Computed values

PtS-type platinum(II) oxide
functional: PBEsol
elastic Debye temperature: 247.4 K

hexagonal MoRh (space group No. 187)
functional: PET-MAD-S 1.6 (machine-learned potential)
remark: without LO-TO splitting
highest zone-center phonon frequency: 219 cm-1

MgCd3STe3 (space group P3m1)
functional: HSE06
theoretical band gap: 1.63 eV

SnGe2SiO8 (space group P-4)
functional: PBEsol
elastic constant C33: 54.50 GPa
elastic constant C44: 9.84 GPa
Poisson's ratio (Hill average): 0.256
longitudinal speed of sound in a polycrystal: 3.464 km/s
transverse speed of sound in a polycrystal: 1.985 km/s
elastic Debye temperature: 255.8 K

Sr2PdPt (space group R3m)
functional: PBEsol
elastic constant C13: 9.33 GPa
elastic constant C33: 27.52 GPa
elastic constant C44: 5.03 GPa
Poisson's ratio (Hill average): 0.330
longitudinal speed of sound in a polycrystal: 2.663 km/s
transverse speed of sound in a polycrystal: 1.342 km/s

rhombohedral Te$_2$As$_2$S (space group No. 166)
functional: BEEF-vdW
hole mass (harmonic mean over directions): 0.387 m_e
shear modulus (Hill average): 17.83 GPa
Young's modulus (Hill average): 43.56 GPa
elastic constant C11: 90.45 GPa
elastic constant C12: 18.06 GPa

LiN3 (space group I4/mcm)
functional: PET-MAD-S 1.6 (machine-learned potential)
lowest optical phonon at the zone centre (negative if imaginary): -145.1 cm⁻¹

orthorhombic AsPO$_4$ (space group No. 63)
functional: PBEsol
lowest optical phonon at the zone centre (negative if imaginary): -34.00 cm⁻¹
mean electronic relative permittivity: 3.745
long-wavelength refractive index (mean over directions): 1.935